Task: estimate the DFT (PBEsol) result for SnSiGe2 in Fmm2 (+1% biaxial strain in the (001) plane).
Answer: density of states within about 0.2 eV of the Fermi energy 0.067 states/eV per atom, strain-induced change in total energy 1.567 meV per atom and mean biaxial stress (tension positive) 0.992 GPa

Task: estimate the DFT (PBEsol) result for MoP in P-6m2 (+2.4% biaxial strain in the (0001) plane).
Answer: density of states within about 0.2 eV of the Fermi energy 0.453 states/eV per atom, Fermi velocity averaged over the Fermi surface 5.547 10⁵ m/s, strain-induced change in total energy 18.84 meV per atom and mean biaxial stress (tension positive) 8.673 GPa

Q: What does DFT (r2SCAN) give for NbWMo2 in No. 35 (+3% axial strain along [100] at fixed cross-section)?
A: The density of states within about 0.2 eV of the Fermi energy is 0.467 states/eV per atom and the Fermi velocity averaged over the Fermi surface is 6.930 10⁵ m/s.

Task: estimate the DFT (PBE) result for InGaAsSb in No. 156 (-1% (0001) biaxial strain).
Answer: density of states within about 0.2 eV of the Fermi energy 0.124 states/eV per atom, strain-induced change in total energy 1.858 meV per atom and mean biaxial stress (tension positive) -0.952 GPa

Task: estimate the DFT (LDA) result for Ti3Se2Te4 in P3m1.
Answer: density of states within about 0.2 eV of the Fermi energy 0.454 states/eV per atom

Task: estimate the DFT (PBE) result for TaMoSe3Te in P3m1.
Answer: density of states within about 0.2 eV of the Fermi energy 0.631 states/eV per atom

Task: estimate the DFT (PBE) result for FeNiTe2 in P-3m1 (-3% biaxial strain in the (10-10) plane).
Answer: density of states within about 0.2 eV of the Fermi energy 0.896 states/eV per atom and Fermi velocity averaged over the Fermi surface 3.203 10⁵ m/s

Task: estimate the LAK result for Mn3GaN in No. 221.
Answer: density of states within about 0.2 eV of the Fermi energy 0.382 states/eV per atom, spin polarization P close to the Fermi level -63.26 % and maximum local spin moment 3.805 Bohr magnetons
In the lab, it shows an ordered moment of 2.34 μB (cubic, for Mn, 4.2 K).

Task: estimate the PBE+D3(BJ) result for ZrReS3Te in No. 156 (+2.4% (0001) biaxial strain).
Answer: density of states within about 0.2 eV of the Fermi energy 0.718 states/eV per atom, strain-induced change in total energy 9.049 meV per atom and mean biaxial stress (tension positive) 3.402 GPa

Task: estimate the DFT (LDA) result for Ba4BiSb in No. 107.
Answer: density of states within about 0.2 eV of the Fermi energy 0.674 states/eV per atom

Task: estimate the DFT (r2SCAN) result for In2Sb2Se3Te3 in No. 44 (uniaxial strain ε = -2% along [001]) (remark: doubtful).
Answer: density of states within about 0.2 eV of the Fermi energy 0.349 states/eV per atom

Task: estimate the vdW-DF2 result for In4PSb3 in P3m1 (-1.6% biaxial strain in the (0001) plane).
Answer: density of states within about 0.2 eV of the Fermi energy 0.089 states/eV per atom, strain-induced change in total energy 4.264 meV per atom and mean biaxial stress (tension positive) -1.145 GPa